Computed values

amorphous In-Ga-O with In:Ga = 2:1, In atom (bonded to 4 O; 3.25 Å from the defect) at an O vacancy holding one H (charge -1; as H on metal; the missing O was bonded to 3 In and 1 Ga; nearest metals In at 1.9 Å, Ga at 2.1 Å, In at 2.1 Å, In at 2.6 Å and In at 3.3 Å)
functional: LAK on r2SCAN geometries
remark: such values missed their lab check, which had only other elements; a learned potential made the glass; the structure isn't a minimum in HSE06; it may ionize in a larger cell; metals trap two of the electrons, and in HSE06 such forms are almost never as stable as charge +1
¹¹⁵In C_Q: 109 MHz

fluorinated monoclinic ZrO2(-111), with 18.0 F per nm², etch step *ZrF4 + *O + HF(g) + HF(g) → *ZrF4-F + *O-H + HF(g) (HF splitting its H-F bond over ZrF4 and O, with a second HF as the proton's relay), initial Zr coordination: O at 1.97, O at 1.99, O at 2.24, F at 2.02, F at 2.07, F at 2.16, F at 2.36 Å, lateral cell area 1.33 nm²
functional: HSE06-D3(BJ)//r2SCAN+rVV10
remark: not checked against measurements; a better way to the gas may need less; the surface is metastable, as it has a lower form
energy required to desorb the volatile reaction product: 0.42 eV

amorphous In-Zn oxide (In:Zn = 1:3), In atom (bonded to 6 O; 3.81 Å from the defect) at an O vacancy (charge 0; the missing O was bonded to 1 In and 3 Zn; nearest metals Zn at 1.6 Å, Zn at 1.8 Å, Zn at 1.8 Å, In at 2.6 Å and Zn at 3.1 Å)
functional: r2SCAN
remark: not checked against measurements; a learned potential made the glass; with the core hole its sign may differ
ΔE_B(In 1s, initial state) with respect to the pristine-film In average: -0.04 eV
In 1s binding energy shift without final-state effects, relative to the same atom in the absence of the defect: -0.05 eV

untwisted (0°) bilayer of MgBr2 atop ZrSe2 with the bottom-to-top stacking sequence AbC BcA, stacking listed bottom to top, anions in uppercase, layers strained to a common in-plane lattice constant
functional: HSE06-D3(BJ) on r2SCAN+rVV10 geometries
remark: not checked against measurements
Δφ (electrostatic potential in vacuum, above minus below): 54.2 mV

amorphous mixed oxide of indium, gallium and zinc in the atomic proportions 2:1:2, O atom (neighbours Ga at 1.88 Å (which has 4 O), Zn at 1.92 Å (3 O), In at 2.06 Å (4 O); 2.83 Å from the defect) at an O vacancy (charge +2; the missing O was bonded to 2 In and 1 Zn; nearest metals In at 2.2 Å, In at 2.3 Å, Zn at 2.5 Å, Zn at 2.9 Å and Ga at 3.5 Å)
functional: r2SCAN ΔSCF
remark: not checked against measurements; a learned potential made the glass; without the cell's charged background, about 0.2 eV higher per unit of positive charge
O 1s XPS binding energy shift vs. the mean over O atoms in the defect-free film: 0.88 eV

wurtzite GaN [P63mc, no. 186], (B_Ga + S_N) complex, charge +1, atom: N with 1 B at 1.59 Å and 3 Ga at 1.99 to 2.03 Å, 1.6 Å from the defect
functional: HSE06 ΔSCF on r2SCAN geometries
remark: such values missed their lab check
N 1s core-level shift (CLS) referenced to the ideal bulk crystal: 0.73 eV

diamond-cubic Ge [Fd-3m], C on Ge's site next to C on Ge's site, net spin 1 μB at charge -1 and 0 μB at charge -2
functional: DD-r2SCAN
remark: the spin is unsure; the pair isn't bound at some charges; such values missed their lab check
vertical optical ionization energy, electron to the conduction band, initial charge state -2: 0.19 eV
vertical emission energy for radiative hole capture at charge state -2: 0.51 eV

Co diffusion along the Σ7 (21-30)[0001] symmetric tilt grain boundary in hcp Ru
functional: PBEsol
remark: the same calculation in r2SCAN missed its lab check
migration energy of the substitutional cobalt–ruthenium vacancy complex along [0001]: 1.96 eV
migration energy of the substitutional cobalt–ruthenium vacancy complex along [4-510]: 3.10 eV